DFT results

Compound; Symmetry; Case; Method; Remark; Result
defect of charge +2 consisting of holes self-trapped as a peroxide in an amorphous oxide of indium, gallium and zinc in the atomic ratio 4:2:3; -; within a few angstroms of one oxygen site at the valence band top, originally bonded to gallium at 1.83 Å and zinc at 1.89 and 1.92 Å, Fermi level at the conduction band bottom, relative to the film without the defect; HSE; "a learned potential made the glass; not checked against measurements, and a related check on crystals missed; one site in one model"; E^f (q = +2) 2.77 eV
wurtzite GaN; P63mc; interstitial H next to interstitial N, in its lowest form at each charge; r²SCAN; not checked against measurements; "lowest principal elastic dipole moment at charge 0 (positive sign: defect expands the lattice) 12.1 eV; intermediate principal elastic dipole component, charge 0 (sign convention: positive = expansive) 13.6 eV; largest principal value of the elastic dipole tensor in charge state 0 (positive for lattice expansion) 24.9 eV"
gallium zinc oxide (amorphous, 2 Ga per 1 Zn); -; "O atom (bonded to 2 Ga and 1 Zn; 3.85 Å from the defect) at an O vacancy holding two H (charge +2; as one H on metal and a hydroxyl; the missing O was bonded to 3 Ga; nearest metals Ga at 1.6 Å, Ga at 2.0 Å, Ga at 2.3 Å, Zn at 3.1 Å and Ga at 3.2 Å)"; HSE06 on r2SCAN geometries; "such values missed their lab check; a learned potential made the glass"; C_Q (e²qQ/h) of ¹⁷O 4.95 MHz
gaseous RhI; -; name: rhodium monoiodide; ωB97X-D3(BJ); -; Rh–I interatomic distance 2.542 Å
clean Mo(110) surface; -; "O atom (in C5MoO5; bonded to C; one of 2 alike) of the adsorbed product of the step Mo(CO)6 → Mo(CO)5* + CO*, adsorbate coverage of 0.89 per nm²"; RPBE ΔSCF on r2SCAN+rVV10 geometries; "its lab check passed, but had no case like this; the product may have lower forms"; BE(O 1s) relative to the Fermi edge with single-line experimental calibration 532.36 eV
cubic BP; No. 216; Frank partial at the edge of an interstitial-type faulted loop, 1/3⟨111⟩ partial dislocation, line along ⟨110⟩, fault in the (111) plane, core configuration of lowest energy found, periodic dipoles with 16 Å between cores; r²SCAN; not checked against measurements; "minimum relative change in atomic Voronoi volume at the P core, relative to bulk -13.5 %; max. ΔV/V_bulk of the atomic Voronoi cells at the P core 18.3 %"
amorphous HfO2 with 6.7 OH per nm²; -; "methoxo(methyl)bis(methylcyclopentadienyl)hafnium adsorbed on a full inhibitor layer of butanethiol (bound by BuSH + OH* → C4H9S* + H2O; 3.3 per nm²), 1.19 nm² cell"; ωB97M-V//r2SCAN+rVV10; "not checked against measurements; one patch of a glass that a learned potential made"; energy change on adsorption of the intact molecule (negative if bound) -1.25 eV
transition state of the gas-phase ligand exchange Ni(CH2CHCH2)Cp + Al(CH3)3 → Ni(CH2CHCH2)(CH3) + Al(CH3)2Cp; -; S = 0 pathway, step 1 of 2; ωB97X-D3(BJ); -; "distance between the Al and C atoms that become bonded in the reaction 2.32 Å; Mayer bond index of the Al-C bond that the reaction creates 0.47"
the gas-phase dissociative ionization e⁻ + SiH3(dmae) → SiH3 + dmae⁺ (rearranged) + 2 e⁻; -; dmae: 2-dimethylaminoethoxo; r2SCAN-D4//ωB97X-D3(BJ); not checked against measurements; 0 K thermochemical threshold energy 9.41 eV
amorphous indium gallium zinc oxide with an atomic ratio of In:Ga:Zn = 1:1:2; -; "O atom (bonded to 1 Ga and 2 Zn; 3.43 Å from the defect) at an O vacancy holding one H (charge -1; as H on metal; the missing O was bonded to 2 In and 2 Zn; nearest metals In at 1.7 Å, Zn at 1.9 Å, Zn at 2.0 Å, Zn at 2.6 Å and Zn at 3.3 Å)"; HSE06 on r2SCAN geometries; "such values missed their lab check; a learned potential made the glass; it may ionize in a larger cell; metals trap two of the electrons, and in HSE06 such forms are almost never as stable as charge +1; includes a lasting rearrangement of the glass"; C_Q (e²qQ/h) of ¹⁷O 4.31 MHz
SiCl2OC(CH3)(CHC(CH3)(O)) surface species on Si-terminated CoSi2(111); -; -; r2SCAN+rVV10//rev-vdW-DF2; the same calculation in rev-vdW-DF2 missed its lab check; formation energy, gas references CH4, H2O, SiH4, HCl and H2 1.53 eV
Pd2Al3; P-3m1; 0.2 at.% excess Pd; r2SCAN + transition-state theory with r2SCAN vibrations; "this method missed its lab check on diffusion in compounds; a lower path may exist"; "Ea(Df.u., ⊥ c, 300 °C) for net transport of whole formula units, non-tracer 2.21 eV; base-10 logarithm of the in-plane (basal) formula-unit diffusion coefficient for net, non-tracer transport, in cm²/s, at 100 °C -32.1; base-10 logarithm of the in-plane (basal) formula-unit diffusion coefficient for net, non-tracer transport, in cm²/s, at 300 °C -21.7; base-10 logarithm of the in-plane (basal) formula-unit diffusion coefficient for net, non-tracer transport, in cm²/s, at 400 °C -18.8; pre-exponential factor of the net-transport (non-tracer) diffusion coefficient of whole formula units in the basal plane 0.005 cm²/s; ΔV* of the net-transport diffusivity of whole formula units (not tracer), in the basal plane 0.24 atomic volumes"
monoclinic (P21/c) HfO2 with Y on 3.12% of the cation sites, Gd on 3.12% of the cation sites and compensating vacancies on 1.56% of the O sites; -; stress-free, one quasi-random Hf30YGdO63 cell; r2SCAN+rVV10; -; "β angle 99.1 deg; volume per cation 34.64 Å^3"
gas-phase ligand exchange Cu(hfac)(vtms) + AlH3 → CuH(vtms) + AlH2(hfac); -; hfac: hexafluoroacetylacetonate, vtms: vinyltrimethylsilane, SiC5H12; r2SCAN-D4//ωB97X-D3(BJ); not checked against measurements; enthalpy change at 298 K from the separated reactants to the singlet activated complex of step 2 of 2 -138.9 kJ/mol
InGaZnO4 quenched into the amorphous state at 270 K ps⁻¹; -; "O atom (bonded to 1 In and 2 Ga; 3.84 Å from the defect) at an O vacancy holding one H (charge +1; as H on metal; the missing O was bonded to 1 In and 3 Zn; nearest metals Zn at 1.9 Å, Zn at 1.9 Å, Zn at 2.3 Å, In at 2.4 Å and Ga at 3.6 Å)"; HSE06 on r2SCAN geometries; "such values missed their lab check; a learned potential made the glass"; C_Q (e²qQ/h) of ¹⁷O 5.45 MHz
gaseous SiMe3(CH2Ph); -; name: (benzyl)trimethylsilane; ωB97X-D3(BJ); -; "center-to-ligand d_min(Si–C) 1.872 Å; maximum centre-to-ligand Si–C distance 1.890 Å; min ∠C-Si-C 108 deg; largest carbon–silicon–carbon bond angle 110 deg"